Computed values

RPBE on rescaled r2SCAN geometries run on Al (Fm-3m), interstitial P, under 1 bar each of PH3 and H2, if no compound forms (remark: not checked against measurements) finished: log10 of the equilibrium concentration of dissolved P in atoms per host atom at 100 °C = -29.9, log10 of the equilibrium concentration of dissolved P in atoms per host atom at 400 °C = -15.8, log10 of the equilibrium concentration of dissolved P in atoms per host atom at 800 °C = -9.2
r2SCAN run on Ti (No. 194), P–vacancy complex, equilibrium vacancies, 1 bar P2, compound formation excluded (remark: not checked against measurements; beyond the dilute limit, so only a formal value) finished: log10 of the equilibrium concentration of dissolved P in atoms per host atom at 100 °C = 32.9, log10 of the equilibrium concentration of dissolved P in atoms per host atom at 400 °C = 16.4, log10 of the equilibrium concentration of dissolved P in atoms per host atom at 800 °C = 8.8
PBEsol on rescaled r2SCAN geometries run on cobalt silicide (CoSi2) (No. 225), interstitial P atom, P kicks out one Co and occupies its site, P2 partial pressure of 1 bar, neglecting compound formation (remark: not checked against measurements) finished: log10 of the equilibrium concentration of dissolved P in atoms per host atom at 100 °C = -2.1, log10 of the equilibrium concentration of dissolved P in atoms per host atom at 400 °C = -3.1, log10 of the equilibrium concentration of dissolved P in atoms per host atom at 800 °C = -3.5
PBEsol on rescaled r2SCAN geometries run on niobium silicide (NbSi2) (No. 180), interstitial P atom, in equilibrium with PH3 and H2 at 1 bar each, compound phases excluded (remark: not checked against measurements) finished: log10 of the equilibrium concentration of dissolved P in atoms per host atom at 100 °C = -38.0, log10 of the equilibrium concentration of dissolved P in atoms per host atom at 400 °C = -21.0, log10 of the equilibrium concentration of dissolved P in atoms per host atom at 800 °C = -13.0
RPBE on rescaled r2SCAN geometries run on tungsten carbide (WC) (No. 187), interstitial P atom, P kicks out one C and occupies its site, P2 partial pressure of 1 bar, neglecting compound formation (remark: not checked against measurements; the small cell strains the interstitial, raising its energy) finished: log10 of the equilibrium concentration of dissolved P in atoms per host atom at 100 °C = -74.2, log10 of the equilibrium concentration of dissolved P in atoms per host atom at 400 °C = -43.2, log10 of the equilibrium concentration of dissolved P in atoms per host atom at 800 °C = -28.8